First-principles data

formula  symmetry  case  method  result
CsLi₂TaS₄  I4̄2m  -  DFT (r2SCAN)  E_f -1.40 eV atom⁻¹
NiPtCu₈  P4/m  under biaxial strain of +1.6% in the (001) plane  EAM (force field)  strain-induced change in total energy 2.409 meV per atom; mean in-plane stress σ∥ (positive = tensile) 1.946 GPa
SrZnNiSi₂N  F222  -  DFT (r2SCAN)  density 5.021 g/cm³; average nearest-neighbor distance 2.109 Å; mean Ni–neighbor distance (4 nearest neighbors) 2.358 Å; mean Zn–neighbor distance (4 nearest neighbors) 2.358 Å
SrLa₂SnO₆  R3̄  [112̄0] axis strained uniaxially by -1.5%  PET-OMat-S (machine-learned potential)  strain-induced change in total energy 1.560 meV per atom; uniaxial stress (tension positive) -2.046 GPa
MoBr₆  R3̄  -  rVV10  average volume per atom 28.8 Å3/atom
HgPbS₂  Cm  -  hybrid DFT (HSE06)  softest optical mode frequency at q = 0 (negative if unstable) 25.55 cm^-1
CuO  P42/mmc  -2.4% uniaxial strain along [100]  DFT (PBEsol)  density of states N(E) averaged over approximately EF ± 0.2 eV 0.561 states/eV per atom; avg. Fermi velocity vF 2.954 10⁵ m/s; strain-induced change in total energy 3.394 meV per atom; uniaxial stress (tension positive) -3.920 GPa
Ga₂PN  P4/mmm  under biaxial strain of +1.2% in the (001) plane  DFT (PBEsol)  average volume per atom 13.5 Å3/atom